Relaxed structures from a DFT study of RuCp2 adsorbed on Al-terminated RuAl(100) precovered with 16.1 H per nm²

They can include metastable forms and reference structures, such as a clean host or a free molecule. Learned potentials proposed many of the starting structures, and made any amorphous part.

A slab (Al72C10H36Ru55), relaxed in rev-vdW-DF2 with the first 72 atoms held:
173
Lattice="12.6974 0 0 0 12.6974 0 0 0 30" pbc="T T F"
Al 0 0 6
Al 4.233 0 6
Al 8.465 0 6
Al 2.116 2.116 6
Al 6.349 2.116 6
Al 10.581 2.116 6
Al 0 4.233 6
Al 4.233 4.233 6
Al 8.465 4.233 6
Al 2.116 6.349 6
Al 6.349 6.349 6
Al 10.581 6.349 6
Al 0 8.465 6
Al 4.233 8.465 6
Al 8.465 8.465 6
Al 2.116 10.581 6
Al 6.349 10.581 6
Al 10.581 10.581 6
Ru 2.116 0 7.496
Ru 6.349 0 7.496
Ru 10.581 0 7.496
Ru 0 2.116 7.496
Ru 4.233 2.116 7.496
Ru 8.465 2.116 7.496
Ru 2.116 4.233 7.496
Ru 6.349 4.233 7.496
Ru 10.581 4.233 7.496
Ru 0 6.349 7.496
Ru 4.233 6.349 7.496
Ru 8.465 6.349 7.496
Ru 2.116 8.465 7.496
Ru 6.349 8.465 7.496
Ru 10.581 8.465 7.496
Ru 0 10.581 7.496
Ru 4.233 10.581 7.496
Ru 8.465 10.581 7.496
Al 0 0 8.993
Al 4.233 0 8.993
Al 8.465 0 8.993
Al 2.116 2.116 8.993
Al 6.349 2.116 8.993
Al 10.581 2.116 8.993
Al 0 4.233 8.993
Al 4.233 4.233 8.993
Al 8.465 4.233 8.993
Al 2.116 6.349 8.993
Al 6.349 6.349 8.993
Al 10.581 6.349 8.993
Al 0 8.465 8.993
Al 4.233 8.465 8.993
Al 8.465 8.465 8.993
Al 2.116 10.581 8.993
Al 6.349 10.581 8.993
Al 10.581 10.581 8.993
Ru 2.116 0 10.489
Ru 6.349 0 10.489
Ru 10.581 0 10.489
Ru 0 2.116 10.489
Ru 4.233 2.116 10.489
Ru 8.465 2.116 10.489
Ru 2.116 4.233 10.489
Ru 6.349 4.233 10.489
Ru 10.581 4.233 10.489
Ru 0 6.349 10.489
Ru 4.233 6.349 10.489
Ru 8.465 6.349 10.489
Ru 2.116 8.465 10.489
Ru 6.349 8.465 10.489
Ru 10.581 8.465 10.489
Ru 0 10.581 10.489
Ru 4.233 10.581 10.489
Ru 8.465 10.581 10.489
Al 8.497 0.025 11.918
Al 2.082 2.113 11.925
Al 6.38 2.142 11.911
Al 4.235 4.266 11.921
Al 8.466 8.435 11.921
Al 6.329 10.552 11.919
Al 4.207 12.664 11.911
Al 10.583 2.117 11.983
Al 8.472 4.229 11.973
Al 12.674 4.231 11.97
Al 6.346 6.346 11.971
Al 10.576 6.341 11.98
Al 2.118 6.37 11.972
Al 0.017 8.473 11.98
Al 4.222 8.464 11.976
Al 2.11 10.574 11.983
Al 10.617 10.585 11.963
Al 12.695 12.695 11.977
Ru 4.23 2.116 13.395
Ru 8.481 10.578 13.422
Ru 6.353 12.694 13.421
Ru 0.004 2.113 13.547
Ru 2.092 4.25 13.492
Ru 6.36 4.237 13.548
Ru 8.453 6.333 13.549
Ru 12.694 6.352 13.523
Ru 6.324 8.448 13.544
Ru 10.604 8.47 13.516
Ru 2.114 12.691 13.537
Ru 8.463 2.115 13.563
Ru 10.566 4.224 13.553
Ru 4.236 6.347 13.558
Ru 2.129 8.476 13.553
Ru 4.24 10.583 13.57
Ru 12.694 10.591 13.558
Ru 10.592 12.694 13.552
Al 4.283 0.072 14.683
Al 2.187 2.131 14.734
Al 6.275 2.062 14.68
Al 4.212 4.16 14.693
Al 8.478 8.509 14.656
Al 6.431 10.626 14.688
Al 8.425 12.632 14.69
Al 12.674 4.244 14.938
Al 2.101 6.366 14.942
Al 10.589 2.112 14.981
Al 8.471 4.228 14.997
Al 6.343 6.341 14.986
Al 10.585 6.353 14.955
Al 0.007 8.471 14.967
Al 4.222 8.463 14.997
Al 2.108 10.583 14.983
Al 10.53 10.575 14.969
Al 0 12.695 14.982
H 2.103 0.007 15.21
H 10.612 0.006 15.223
H 0.035 2.12 15.217
H 8.458 2.096 15.241
H 6.339 4.231 15.228
H 10.573 4.233 15.223
H 2.034 4.297 15.153
H 0 6.347 15.194
H 4.229 6.309 15.232
H 8.454 6.363 15.224
H 6.342 8.442 15.224
H 10.63 8.45 15.189
H 2.12 8.47 15.223
H 4.249 10.592 15.246
H 12.674 10.589 15.227
H 0.052 4.196 16.542
H 2.157 6.276 16.544
H 0.08 0.068 16.583
H 10.557 2.072 16.581
H 8.382 4.175 16.596
H 6.332 6.32 16.591
H 10.538 6.397 16.552
H 0.01 8.455 16.561
H 4.28 8.494 16.596
H 10.461 10.57 16.571
H 2.172 10.675 16.583
C 2.535 2.521 17.119
H 1.455 2.717 17.054
H 3.346 4.645 17.116
C 3.554 3.57 17.201
C 3.166 1.27 17.504
H 2.666 0.302 17.554
C 4.792 2.947 17.601
H 5.743 3.463 17.739
C 4.551 1.54 17.771
H 5.294 0.803 18.071
Ru 3.281 2.678 19.159
H 0.659 3.434 20.201
H 2.652 5.25 20.402
C 1.674 3.231 20.535
C 2.729 4.192 20.639
H 1.647 1.015 20.924
C 2.2 1.95 20.908
C 3.911 3.508 21.076
C 3.583 2.122 21.245
H 4.884 3.96 21.246
H 4.263 1.34 21.57

A slab (Al72C10H36Ru55), relaxed in rev-vdW-DF2 with the first 72 atoms held:
173
Lattice="12.6974 0 0 0 12.6974 0 0 0 30" pbc="T T F"
Al 0 0 6
Al 4.233 0 6
Al 8.465 0 6
Al 2.116 2.116 6
Al 6.349 2.116 6
Al 10.581 2.116 6
Al 0 4.233 6
Al 4.233 4.233 6
Al 8.465 4.233 6
Al 2.116 6.349 6
Al 6.349 6.349 6
Al 10.581 6.349 6
Al 0 8.465 6
Al 4.233 8.465 6
Al 8.465 8.465 6
Al 2.116 10.581 6
Al 6.349 10.581 6
Al 10.581 10.581 6
Ru 2.116 0 7.496
Ru 6.349 0 7.496
Ru 10.581 0 7.496
Ru 0 2.116 7.496
Ru 4.233 2.116 7.496
Ru 8.465 2.116 7.496
Ru 2.116 4.233 7.496
Ru 6.349 4.233 7.496
Ru 10.581 4.233 7.496
Ru 0 6.349 7.496
Ru 4.233 6.349 7.496
Ru 8.465 6.349 7.496
Ru 2.116 8.465 7.496
Ru 6.349 8.465 7.496
Ru 10.581 8.465 7.496
Ru 0 10.581 7.496
Ru 4.233 10.581 7.496
Ru 8.465 10.581 7.496
Al 0 0 8.993
Al 4.233 0 8.993
Al 8.465 0 8.993
Al 2.116 2.116 8.993
Al 6.349 2.116 8.993
Al 10.581 2.116 8.993
Al 0 4.233 8.993
Al 4.233 4.233 8.993
Al 8.465 4.233 8.993
Al 2.116 6.349 8.993
Al 6.349 6.349 8.993
Al 10.581 6.349 8.993
Al 0 8.465 8.993
Al 4.233 8.465 8.993
Al 8.465 8.465 8.993
Al 2.116 10.581 8.993
Al 6.349 10.581 8.993
Al 10.581 10.581 8.993
Ru 2.116 0 10.489
Ru 6.349 0 10.489
Ru 10.581 0 10.489
Ru 0 2.116 10.489
Ru 4.233 2.116 10.489
Ru 8.465 2.116 10.489
Ru 2.116 4.233 10.489
Ru 6.349 4.233 10.489
Ru 10.581 4.233 10.489
Ru 0 6.349 10.489
Ru 4.233 6.349 10.489
Ru 8.465 6.349 10.489
Ru 2.116 8.465 10.489
Ru 6.349 8.465 10.489
Ru 10.581 8.465 10.489
Ru 0 10.581 10.489
Ru 4.233 10.581 10.489
Ru 8.465 10.581 10.489
Al 0.025 4.207 11.923
Al 8.44 4.207 11.923
Al 10.581 6.343 11.903
Al 0.028 8.487 11.92
Al 8.438 8.488 11.92
Al 10.581 10.608 11.946
Al 4.233 0.001 11.985
Al 8.469 0.003 11.974
Al 12.693 0.003 11.974
Al 2.116 2.117 11.981
Al 6.348 2.116 11.981
Al 10.581 2.092 11.971
Al 4.233 4.24 11.98
Al 2.146 6.35 11.976
Al 6.319 6.35 11.976
Al 4.232 8.458 11.985
Al 2.124 10.581 11.976
Al 6.342 10.581 11.976
Ru 10.582 4.24 13.434
Ru 8.478 6.349 13.43
Ru 12.685 6.349 13.43
Ru 10.582 8.448 13.425
Ru 2.107 0.001 13.53
Ru 6.358 0.001 13.531
Ru 4.232 2.126 13.53
Ru 8.474 2.111 13.54
Ru 12.688 2.11 13.541
Ru 2.121 4.24 13.537
Ru 6.344 4.241 13.537
Ru 2.115 8.459 13.546
Ru 6.35 8.46 13.546
Ru 0.005 10.587 13.526
Ru 4.233 10.572 13.532
Ru 8.46 10.587 13.528
Ru 10.581 0.003 13.56
Ru 4.233 6.351 13.568
Al 8.512 4.286 14.688
Al 12.65 4.285 14.689
Al 10.582 6.342 14.722
Al 8.525 8.409 14.695
Al 12.638 8.409 14.697
Al 10.581 10.505 14.782
Al 4.232 0.005 14.95
Al 8.464 0.01 14.968
Al 12.696 0.007 14.97
Al 2.123 2.117 14.965
Al 6.342 2.118 14.964
Al 10.581 2.183 14.967
Al 4.233 4.244 14.988
Al 2.052 6.349 14.968
Al 6.414 6.349 14.968
Al 4.233 8.452 14.988
Al 2.131 10.587 14.957
Al 6.336 10.585 14.961
H 2.105 0 15.198
H 10.581 0.027 15.225
H 0.012 2.097 15.212
H 4.232 2.125 15.197
H 8.453 2.101 15.21
H 2.13 4.22 15.207
H 6.336 4.22 15.207
H 4.233 6.349 15.236
H 2.123 8.484 15.216
H 6.341 8.483 15.215
H 0.037 10.616 15.187
H 4.234 10.576 15.201
H 8.43 10.617 15.192
H 6.359 12.695 15.2
H 4.232 12.691 16.543
H 2.058 2.154 16.559
H 6.407 2.155 16.559
H 10.58 2.248 16.572
H 4.233 4.23 16.58
H 1.93 6.356 16.571
H 6.536 6.357 16.57
H 4.232 8.478 16.583
H 2.051 10.546 16.556
H 6.422 10.535 16.56
H 8.514 12.645 16.57
H 12.647 12.631 16.571
C 10.519 10.333 17.117
H 10.402 11.425 17.08
H 8.361 9.649 17.345
H 0.072 10.066 17.343
C 9.425 9.4 17.39
C 11.77 9.63 17.399
C 10.008 8.136 17.744
C 11.44 8.274 17.74
H 9.451 7.231 17.979
H 12.16 7.492 17.977
Ru 10.58 9.672 19.2
H 10.311 12.394 20.234
C 10.418 11.367 20.576
H 8.285 10.669 20.726
H 12.648 11.108 20.694
C 9.346 10.453 20.829
C 11.654 10.685 20.812
C 9.919 9.199 21.221
C 11.347 9.343 21.212
H 9.371 8.298 21.482
H 12.07 8.57 21.461

A slab (Al72C10H36Ru55), relaxed in rev-vdW-DF2 with the first 72 atoms held:
173
Lattice="12.6974 0 0 0 12.6974 0 0 0 30" pbc="T T F"
Al 0 0 6
Al 4.233 0 6
Al 8.465 0 6
Al 2.116 2.116 6
Al 6.349 2.116 6
Al 10.581 2.116 6
Al 0 4.233 6
Al 4.233 4.233 6
Al 8.465 4.233 6
Al 2.116 6.349 6
Al 6.349 6.349 6
Al 10.581 6.349 6
Al 0 8.465 6
Al 4.233 8.465 6
Al 8.465 8.465 6
Al 2.116 10.581 6
Al 6.349 10.581 6
Al 10.581 10.581 6
Ru 2.116 0 7.496
Ru 6.349 0 7.496
Ru 10.581 0 7.496
Ru 0 2.116 7.496
Ru 4.233 2.116 7.496
Ru 8.465 2.116 7.496
Ru 2.116 4.233 7.496
Ru 6.349 4.233 7.496
Ru 10.581 4.233 7.496
Ru 0 6.349 7.496
Ru 4.233 6.349 7.496
Ru 8.465 6.349 7.496
Ru 2.116 8.465 7.496
Ru 6.349 8.465 7.496
Ru 10.581 8.465 7.496
Ru 0 10.581 7.496
Ru 4.233 10.581 7.496
Ru 8.465 10.581 7.496
Al 0 0 8.993
Al 4.233 0 8.993
Al 8.465 0 8.993
Al 2.116 2.116 8.993
Al 6.349 2.116 8.993
Al 10.581 2.116 8.993
Al 0 4.233 8.993
Al 4.233 4.233 8.993
Al 8.465 4.233 8.993
Al 2.116 6.349 8.993
Al 6.349 6.349 8.993
Al 10.581 6.349 8.993
Al 0 8.465 8.993
Al 4.233 8.465 8.993
Al 8.465 8.465 8.993
Al 2.116 10.581 8.993
Al 6.349 10.581 8.993
Al 10.581 10.581 8.993
Ru 2.116 0 10.489
Ru 6.349 0 10.489
Ru 10.581 0 10.489
Ru 0 2.116 10.489
Ru 4.233 2.116 10.489
Ru 8.465 2.116 10.489
Ru 2.116 4.233 10.489
Ru 6.349 4.233 10.489
Ru 10.581 4.233 10.489
Ru 0 6.349 10.489
Ru 4.233 6.349 10.489
Ru 8.465 6.349 10.489
Ru 2.116 8.465 10.489
Ru 6.349 8.465 10.489
Ru 10.581 8.465 10.489
Ru 0 10.581 10.489
Ru 4.233 10.581 10.489
Ru 8.465 10.581 10.489
Al 0.025 4.207 11.923
Al 8.44 4.207 11.923
Al 10.581 6.343 11.904
Al 0.027 8.488 11.92
Al 8.438 8.488 11.92
Al 10.581 10.608 11.946
Al 4.232 0.001 11.985
Al 8.469 0.003 11.973
Al 12.693 0.003 11.974
Al 2.117 2.117 11.981
Al 6.348 2.117 11.981
Al 10.581 2.092 11.971
Al 4.233 4.24 11.98
Al 2.146 6.35 11.976
Al 6.319 6.35 11.976
Al 4.233 8.458 11.984
Al 2.123 10.581 11.976
Al 6.341 10.581 11.976
Ru 10.581 4.24 13.434
Ru 8.478 6.349 13.43
Ru 12.685 6.349 13.43
Ru 10.581 8.448 13.427
Ru 2.106 0.001 13.53
Ru 6.358 0.001 13.53
Ru 4.232 2.126 13.529
Ru 8.474 2.111 13.54
Ru 12.688 2.111 13.541
Ru 2.121 4.24 13.537
Ru 6.344 4.241 13.537
Ru 2.115 8.459 13.546
Ru 6.351 8.46 13.546
Ru 0.005 10.587 13.527
Ru 4.232 10.572 13.532
Ru 8.46 10.587 13.527
Ru 10.581 0.003 13.559
Ru 4.233 6.351 13.568
Al 8.512 4.286 14.688
Al 12.65 4.286 14.689
Al 10.581 6.342 14.723
Al 8.525 8.409 14.697
Al 12.638 8.409 14.696
Al 10.581 10.506 14.784
Al 4.232 0.005 14.949
Al -0.001 0.008 14.969
Al 8.465 0.008 14.968
Al 2.123 2.118 14.965
Al 6.342 2.118 14.965
Al 10.581 2.183 14.967
Al 4.232 4.244 14.988
Al 2.052 6.349 14.968
Al 6.413 6.349 14.968
Al 4.233 8.452 14.988
Al 2.13 10.586 14.958
Al 6.334 10.586 14.958
H 2.105 -0.001 15.199
H 6.36 -0.001 15.199
H 10.581 0.031 15.224
H 0.011 2.098 15.211
H 4.233 2.125 15.197
H 8.453 2.099 15.21
H 2.129 4.22 15.207
H 6.336 4.22 15.207
H 4.233 6.349 15.236
H 2.124 8.483 15.215
H 6.342 8.484 15.216
H 0.034 10.616 15.19
H 4.232 10.576 15.201
H 8.428 10.619 15.188
H 4.233 12.691 16.542
H 2.058 2.155 16.559
H 6.407 2.155 16.559
H 10.581 2.247 16.572
H 4.233 4.23 16.58
H 1.931 6.356 16.571
H 6.536 6.357 16.571
H 4.233 8.478 16.582
H 2.047 10.541 16.558
H 6.416 10.542 16.557
H 8.514 12.638 16.57
H 12.647 12.636 16.571
C 10.567 10.348 17.115
H 10.557 11.445 17.075
H 8.355 9.855 17.333
C 9.393 9.519 17.393
C 11.749 9.538 17.408
H 0.086 9.889 17.358
C 9.86 8.21 17.755
C 11.299 8.222 17.764
H 9.224 7.359 17.994
H 11.946 7.381 18.011
Ru 10.555 9.705 19.205
H 10.606 12.45 20.21
C 10.572 11.422 20.562
H 0.051 10.886 20.748
H 8.365 10.998 20.654
C 11.705 10.593 20.84
C 9.386 10.652 20.79
C 9.787 9.341 21.209
C 11.221 9.304 21.239
H 11.832 8.45 21.517
H 9.121 8.519 21.459

A slab (Al72C10H36Ru55), relaxed in rev-vdW-DF2 with the first 72 atoms held:
173
Lattice="12.6974 0 0 0 12.6974 0 0 0 30" pbc="T T F"
Al 0 0 6
Al 4.233 0 6
Al 8.465 0 6
Al 2.116 2.116 6
Al 6.349 2.116 6
Al 10.581 2.116 6
Al 0 4.233 6
Al 4.233 4.233 6
Al 8.465 4.233 6
Al 2.116 6.349 6
Al 6.349 6.349 6
Al 10.581 6.349 6
Al 0 8.465 6
Al 4.233 8.465 6
Al 8.465 8.465 6
Al 2.116 10.581 6
Al 6.349 10.581 6
Al 10.581 10.581 6
Ru 2.116 0 7.496
Ru 6.349 0 7.496
Ru 10.581 0 7.496
Ru 0 2.116 7.496
Ru 4.233 2.116 7.496
Ru 8.465 2.116 7.496
Ru 2.116 4.233 7.496
Ru 6.349 4.233 7.496
Ru 10.581 4.233 7.496
Ru 0 6.349 7.496
Ru 4.233 6.349 7.496
Ru 8.465 6.349 7.496
Ru 2.116 8.465 7.496
Ru 6.349 8.465 7.496
Ru 10.581 8.465 7.496
Ru 0 10.581 7.496
Ru 4.233 10.581 7.496
Ru 8.465 10.581 7.496
Al 0 0 8.993
Al 4.233 0 8.993
Al 8.465 0 8.993
Al 2.116 2.116 8.993
Al 6.349 2.116 8.993
Al 10.581 2.116 8.993
Al 0 4.233 8.993
Al 4.233 4.233 8.993
Al 8.465 4.233 8.993
Al 2.116 6.349 8.993
Al 6.349 6.349 8.993
Al 10.581 6.349 8.993
Al 0 8.465 8.993
Al 4.233 8.465 8.993
Al 8.465 8.465 8.993
Al 2.116 10.581 8.993
Al 6.349 10.581 8.993
Al 10.581 10.581 8.993
Ru 2.116 0 10.489
Ru 6.349 0 10.489
Ru 10.581 0 10.489
Ru 0 2.116 10.489
Ru 4.233 2.116 10.489
Ru 8.465 2.116 10.489
Ru 2.116 4.233 10.489
Ru 6.349 4.233 10.489
Ru 10.581 4.233 10.489
Ru 0 6.349 10.489
Ru 4.233 6.349 10.489
Ru 8.465 6.349 10.489
Ru 2.116 8.465 10.489
Ru 6.349 8.465 10.489
Ru 10.581 8.465 10.489
Ru 0 10.581 10.489
Ru 4.233 10.581 10.489
Ru 8.465 10.581 10.489
Al 0.019 4.204 11.919
Al 8.445 4.224 11.923
Al 2.145 6.349 11.921
Al 10.56 6.341 11.908
Al 0.023 8.489 11.914
Al 8.442 8.472 11.92
Al 10.584 10.605 11.94
Al 4.228 0.001 11.987
Al 8.468 0.004 11.96
Al 12.694 0.003 11.975
Al 2.116 2.103 11.975
Al 6.343 2.119 11.979
Al 10.584 2.096 11.969
Al 4.237 4.232 11.971
Al 6.346 6.351 11.968
Al 4.238 8.466 11.976
Al 2.123 10.593 11.969
Al 6.333 10.58 11.973
Ru 0.007 6.348 13.432
Ru 10.585 8.449 13.44
Ru 2.103 -0.001 13.54
Ru 6.352 0.003 13.523
Ru 4.228 2.126 13.538
Ru 8.472 2.093 13.521
Ru 12.687 2.108 13.547
Ru 2.122 4.211 13.53
Ru 6.346 4.243 13.545
Ru 10.583 4.239 13.458
Ru 4.248 6.351 13.545
Ru 8.459 6.355 13.534
Ru 2.118 8.486 13.538
Ru 0.005 10.585 13.533
Ru 4.226 10.573 13.541
Ru 8.454 10.604 13.504
Ru 10.58 0.002 13.555
Ru 6.353 8.46 13.555
Al 8.513 4.213 14.675
Al 12.647 4.272 14.694
Al 2.085 6.346 14.663
Al 10.64 6.342 14.71
Al 12.636 8.419 14.695
Al 8.53 8.488 14.691
Al 10.577 10.513 14.768
Al 4.234 0.005 14.948
Al 6.328 10.597 14.944
Al 8.461 0.009 14.958
Al 12.687 0.004 14.971
Al 2.118 2.1 14.974
Al 6.34 2.11 14.954
Al 10.581 2.175 14.973
Al 4.238 4.224 14.976
Al 6.339 6.35 14.986
Al 4.24 8.472 14.976
Al 2.123 10.6 14.973
H 6.361 0.001 15.193
H 10.572 0.023 15.221
H 0.008 2.087 15.218
H 4.228 2.12 15.208
H 8.449 2.07 15.195
H 2.116 4.21 15.21
H 6.38 4.239 15.22
H 4.219 6.349 15.219
H 8.44 6.363 15.22
H 2.114 8.487 15.218
H 6.396 8.467 15.231
H 0.022 10.606 15.201
H 4.223 10.581 15.211
H 8.412 10.652 15.167
H 2.103 12.695 15.21
H 6.409 10.547 16.545
H 4.237 12.691 16.542
H 2.055 2.161 16.57
H 6.415 2.159 16.55
H 10.56 2.198 16.579
H 4.185 4.292 16.571
H 6.466 6.355 16.588
H 4.188 8.416 16.574
H 2.036 10.529 16.573
H 8.501 12.638 16.561
H 12.635 12.626 16.573
C 10.444 10.341 17.137
H 10.403 11.436 17.075
C 9.279 9.481 17.345
H 8.236 9.8 17.256
C 11.628 9.562 17.478
H 12.653 9.938 17.463
C 9.761 8.182 17.732
C 11.196 8.235 17.811
H 9.136 7.316 17.942
H 11.847 7.408 18.09
Ru 10.34 9.685 19.219
H 10.152 12.424 20.218
H 8.005 10.817 20.572
C 10.177 11.396 20.572
C 9.041 10.544 20.753
C 11.355 10.647 20.897
H 12.377 11.014 20.85
C 9.516 9.264 21.191
C 10.946 9.328 21.282
H 8.899 8.397 21.415
H 11.603 8.519 21.588

A slab (Al72C10H36Ru55, net moment 0.2 μB), relaxed in rev-vdW-DF2 with the first 72 atoms held:
173
Lattice="12.6974 0 0 0 12.6974 0 0 0 30" pbc="T T F"
Al 0 0 6
Al 4.233 0 6
Al 8.465 0 6
Al 2.116 2.116 6
Al 6.349 2.116 6
Al 10.581 2.116 6
Al 0 4.233 6
Al 4.233 4.233 6
Al 8.465 4.233 6
Al 2.116 6.349 6
Al 6.349 6.349 6
Al 10.581 6.349 6
Al 0 8.465 6
Al 4.233 8.465 6
Al 8.465 8.465 6
Al 2.116 10.581 6
Al 6.349 10.581 6
Al 10.581 10.581 6
Ru 2.116 0 7.496
Ru 6.349 0 7.496
Ru 10.581 0 7.496
Ru 0 2.116 7.496
Ru 4.233 2.116 7.496
Ru 8.465 2.116 7.496
Ru 2.116 4.233 7.496
Ru 6.349 4.233 7.496
Ru 10.581 4.233 7.496
Ru 0 6.349 7.496
Ru 4.233 6.349 7.496
Ru 8.465 6.349 7.496
Ru 2.116 8.465 7.496
Ru 6.349 8.465 7.496
Ru 10.581 8.465 7.496
Ru 0 10.581 7.496
Ru 4.233 10.581 7.496
Ru 8.465 10.581 7.496
Al 0 0 8.993
Al 4.233 0 8.993
Al 8.465 0 8.993
Al 2.116 2.116 8.993
Al 6.349 2.116 8.993
Al 10.581 2.116 8.993
Al 0 4.233 8.993
Al 4.233 4.233 8.993
Al 8.465 4.233 8.993
Al 2.116 6.349 8.993
Al 6.349 6.349 8.993
Al 10.581 6.349 8.993
Al 0 8.465 8.993
Al 4.233 8.465 8.993
Al 8.465 8.465 8.993
Al 2.116 10.581 8.993
Al 6.349 10.581 8.993
Al 10.581 10.581 8.993
Ru 2.116 0 10.489
Ru 6.349 0 10.489
Ru 10.581 0 10.489
Ru 0 2.116 10.489
Ru 4.233 2.116 10.489
Ru 8.465 2.116 10.489
Ru 2.116 4.233 10.489
Ru 6.349 4.233 10.489
Ru 10.581 4.233 10.489
Ru 0 6.349 10.489
Ru 4.233 6.349 10.489
Ru 8.465 6.349 10.489
Ru 2.116 8.465 10.489
Ru 6.349 8.465 10.489
Ru 10.581 8.465 10.489
Ru 0 10.581 10.489
Ru 4.233 10.581 10.489
Ru 8.465 10.581 10.489
Al 10.579 2.091 11.918
Al 8.444 4.207 11.918
Al 6.32 6.323 11.916
Al 10.609 6.377 11.917
Al 8.486 8.494 11.922
Al 6.349 10.611 11.924
Al 0 12.691 11.923
Al 4.249 0.008 11.972
Al 2.134 2.124 11.974
Al 6.335 2.119 11.971
Al 0.033 4.242 11.955
Al 4.224 4.23 11.988
Al 2.116 6.347 11.982
Al 0.005 8.452 11.977
Al 4.199 8.463 11.961
Al 2.105 10.572 11.969
Al 10.586 10.579 11.968
Al 8.459 12.695 11.965
Ru 10.594 4.234 13.421
Ru 8.465 6.351 13.424
Ru 6.336 8.469 13.421
Ru 0.017 2.13 13.525
Ru 8.438 2.103 13.537
Ru 0.002 6.342 13.542
Ru 4.228 6.354 13.535
Ru 2.12 8.462 13.55
Ru 12.686 10.548 13.534
Ru 4.207 10.579 13.52
Ru 2.144 12.696 13.511
Ru 6.358 0.012 13.55
Ru 4.241 2.12 13.553
Ru 2.105 4.231 13.554
Ru 6.354 4.232 13.558
Ru 10.576 8.469 13.572
Ru 8.493 10.597 13.557
Ru 10.564 12.694 13.563
Al 0.029 12.681 14.636
Al 10.573 2.187 14.659
Al 8.539 4.282 14.685
Al 10.538 6.288 14.691
Al 6.386 6.411 14.687
Al 8.382 8.415 14.691
Al 6.334 10.534 14.66
Al 4.238 -0.001 14.97
Al 8.453 0.005 15
Al 2.135 2.125 14.97
Al 6.331 2.124 14.999
Al 4.221 4.242 14.969
Al 12.645 4.24 14.971
Al 2.12 6.347 14.97
Al 0.016 8.442 14.981
Al 4.284 8.463 14.96
Al 2.115 10.567 14.967
Al 10.592 10.572 15.003
H 0.018 2.057 15.21
H 4.233 2.114 15.223
H 8.442 2.105 15.217
H 2.086 4.231 15.223
H 6.359 4.251 15.235
H 0.022 6.348 15.213
H 4.214 6.345 15.206
H 2.145 8.464 15.219
H 10.575 8.454 15.249
H 4.184 10.595 15.194
H 8.476 10.595 15.237
H 12.695 10.565 15.21
H 2.128 12.696 15.188
H 6.355 12.686 15.225
H 10.619 0.056 15.25
H 8.469 0.012 16.599
H 2.062 2.054 16.565
H 6.402 2.168 16.594
H 12.563 4.218 16.572
H 4.276 4.288 16.565
H 2.122 6.343 16.562
H 12.653 8.408 16.578
H 4.354 8.478 16.561
H 2.054 10.634 16.561
H 10.597 10.591 16.602
H 4.277 12.635 16.564
H 1.623 4.418 18.078
H 1.629 8.065 18.15
H 4.175 4.337 18.95
H 4.209 8.002 18.94
C 1.939 4.392 19.117
C 1.98 8.046 19.178
C 3.292 4.358 19.584
C 3.346 8.006 19.602
H 12.687 4.423 20.24
C 1.077 4.401 20.261
Ru 2.333 6.194 20.311
C 1.154 8.043 20.348
H 0.068 8.071 20.36
C 3.268 4.345 21.017
C 3.368 7.981 21.035
C 1.897 4.371 21.438
C 2.01 8.003 21.498
H 4.136 4.314 21.671
H 4.255 7.955 21.662
H 1.543 4.364 22.465
H 1.688 7.997 22.536
